Calculated properties

Q: What does DFT (r2SCAN) give for the (110) facet of L10 GaTi [P4/mmm] (top layer GaTi, then GaTi)?
A: The vacuum work function is 4.09 eV.

Q: What does DFT (r2SCAN) give for the (001) facet of LaMg$_{4}$Rh [Pmma] (top layer La, then 2 Mg)?
A: The vacuum work function is 2.74 eV.

Q: What does DFT (r2SCAN) give for the (100) facet of Ca$_{7}$Ni$_{4}$Sn$_{13}$ [P4/m] (top layer half a layer of Ca, then Sn)?
A: The vacuum work function is 3.18 eV.

Task: estimate the DFT (r2SCAN) result for the (110) facet of Cr$_{5}$Ge$_{3}$ [I4/mcm] (top layer half a layer of Ge, then Cr$_{2}$Ge).
Answer: vacuum work function 4.79 eV